{"compound": "CH₂C(O)CHC(CH)O* → CH₂C(O)CHC(C)O* + H* on Mo(321)", "method": "harmonic transition-state theory on r²SCAN+rVV10//rev-vdW-DF2", "remark": "the same calculation in rev-vdW-DF2 missed its lab check on barriers", "log10 of the forward rate coefficient in s⁻¹ at 200 °C": 10.8, "log10 of the forward rate coefficient in s⁻¹ at 300 °C": 11.2, "log10 of the forward rate coefficient in s⁻¹ at 400 °C": 11.5, "log10 of the reverse reaction rate per site in s⁻¹ at unit coverages and 300 °C": 4.4}
{"compound": "hexagonal SnNi₃", "method": "RPBE + Boltzmann transport", "remark": "the same calculation in r2SCAN missed its lab check", "electron-phonon resistivity at 673 K along [100] [μΩ cm]": 46.0, "phonon-limited electrical resistivity along c at 673 K [μΩ cm]": 17.6, "direction-averaged phonon-limited resistivity at 673 K [μΩ cm]": 29.9}
{"compound": "CH₂NH₂* → CH₂NH* + H* on Co(0001)", "method": "RPBE//rev-vdW-DF2", "remark": "not checked against measurements", "reaction energy with each species adsorbed separately [eV]": -0.12}
{"compound": "the reaction OSiO* → SiO* + O* on Si-terminated C54-TiSi2(111)", "method": "r²SCAN+rVV10//rev-vdW-DF2", "remark": "not checked against measurements", "reaction energy with each species adsorbed separately [eV]": 0.13}
{"compound": "gas-phase dissociative ionization e⁻ + TiCpH2 → TiH2 + Cp⁺ + 2 e⁻", "method": "B2GP-PLYP-D3(BJ)//ωB97X-D3(BJ)", "remark": "not checked against measurements", "E_th (thermochemical, 0 K) [eV]": 12.41}
{"compound": "first transition state in the aqueous cleavage of the Si-O bond of Si(OH)3-OH by HF", "system": "no further explicit waters, etchant at 1 mol/L, associative path; at this point: Si-F forms and H transfer", "method": "ωB97M-V/SMD//B3LYP-D4", "Si-O Wiberg bond order (bond to the leaving group)": 0.50, "IAO-derived charge of the silicon center [e]": 1.96, "leaving O atom charge (IAO) [e]": -0.70, "WBI(Si–F, forming)": 0.20}
{"compound": "stepped H-covered Si(001)-(2×1) with SB steps of the nonrebonded type", "system": "reaction BH3(g) + H* → BH2* + H2(g) (exchange with a surface group; the two bonds swap partners) at a surface Si atom at a step's edge, surface supercell of 4.73 nm²", "method": "r²SCAN+rVV10", "remark": "the saddle covers only a later part of the step", "ZPE contribution to the surface reaction barrier E_a, referenced to the adsorbed reactant [eV]": -0.13, "ΔE_ZPE of the TS with respect to the separated reactants [eV]": 0.00}
{"compound": "amorphous In-Ga-Zn-O (In:Ga:Zn = 3:1:2)", "system": "O atom (bonded to 1 In, 1 Ga and 1 Zn; 3.04 Å from the defect) at an O vacancy (charge 0; the missing O was bonded to 2 In, 1 Ga and 1 Zn; nearest metals In at 1.5 Å, In at 1.7 Å, Ga at 2.3 Å, Zn at 2.9 Å and Ga at 3.4 Å)", "method": "LAK on r²SCAN geometries", "remark": "such values missed their lab check; a learned potential made the glass; includes a lasting rearrangement of the glass", "electric quadrupole coupling constant C_Q of the O-17 nucleus [MHz]": 4.73}
{"compound": "m-HfO₂", "system": "interstitial Ru (Ruᵢ), charge -1, spin 1/2, about C1 symmetry, nucleus: O with 3 Hf at 2.03 to 2.12 Å, 2.85 Å from the atom with the most spin", "method": "HSE06", "remark": "this charge is never the stable one", "a_iso(¹⁷O) [MHz]": -17.4, "electron–nuclear dipolar coupling constant T for ¹⁷O (A∥ = A_iso + 2T) [MHz]": -6.01, "¹⁷O NQCC [MHz]": -0.74, "η_Q": 0.86, "Voronoi atomic spin population ρ [electrons]": 0.047, "s-orbital spin population in the atom's PAW sphere [electrons]": 0.002}
{"compound": "β-Ga₂O₃ (110) twin boundary", "method": "PBEsol", "remark": "not checked against measurements; a lower structure may exist", "work of separation per unit area [J m-2]": 1.56}
{"compound": "single Co adatom on the Cu(111) surface", "method": "transition-state theory on PBEsol with r²SCAN+rVV10's prefactor", "remark": "the same calculation in r2SCAN+rVV10 missed its lab check on barriers; only a scale, as the barrier is under 3 kT", "rate constant k_hop(25 °C) per path, easiest direction [s⁻¹]": 3e+11, "rate constant k_hop(100 °C) per path, easiest direction [s⁻¹]": 4.4e+11, "rate constant k_hop(250 °C) per path, easiest direction [s⁻¹]": 6.9e+11, "rate constant k_hop(400 °C) per path, easiest direction [s⁻¹]": 8.9e+11}
{"compound": "CH* on CO-precovered Rh(111), 6.0 CO nm⁻²", "system": "A = 1.01 nm²", "method": "optB88-vdW//rev-vdW-DF2", "remark": "the same calculation in rev-vdW-DF2 missed its lab check on clean surfaces", "E_f (vs. CH₄(g), H₂(g)) [eV]": 0.71, "weakening of adsorption relative to the clean surface (positive if weaker) [eV]": 0.05}